Calculated properties

| formula | symmetry | system | method | remark | result |
|---|---|---|---|---|---|
| NaScHfO4 | No. 26 | - | DD-r²SCANH with spin-orbit coupling | - | E_g^dir − E_g (DD-r2SCANH) 0.00 eV |
| Cr2B3 (170) surface | No. 63 | - | r²SCAN | - | work function Φ 4.91 eV |
| HfMoO4 | No. 12 | - | a search for hops corrected in HSE06 (with a learned potential, which alone relaxed some or all structures) | - | HSE06 hydrogen interstitial migration energy for three-dimensional diffusion 1.18 eV |
| HoCrO3 (121) surface | No. 62 | - | r²SCAN | 4f levels left out | ionization potential 4.99 eV |
| Sc5Te2 | Cmcm | - | r²SCAN | - | bulk modulus K 70 GPa |
| Cs2LiGaP2 | No. 72 | - | HSE | - | computed smallest direct gap 2.08 eV |
| FeMoO4 (010) surface | No. 2 | - | r²SCAN+rVV10 | - | depth of the conduction band minimum below the vacuum level in semilocal DFT 4.00 eV; semi-local DFT ionization potential (IP) 4.17 eV |
| CoMnSb2O6 | C2/c | - | r²SCAN+U | - | elastic shear modulus 52 GPa; E 129 GPa |
| CaBi2Ta2O9 | Cmc21 | start: r²SCAN | G0W0 from r²SCAN | - | min. E_g^dir (G0W0, r2SCAN start) 4.74 eV; energy of the minimum direct gap above E_g in r²SCAN-based G₀W₀ 0.03 eV |
| CuIn3Sb2Te2 | No. 35 | - | r²SCAN+rVV10 | - | net spin moment 0.00 Bohr magnetons per atom |
| ordered Sn0.25Ge0.5Si0.25 | No. 122 | - | HSE | - | heat of formation 0.04 eV/atom |
| Y3Pt2Ga9 | No. 71 | - | r²SCAN | - | net spin moment 0.00 Bohr magnetons per atom |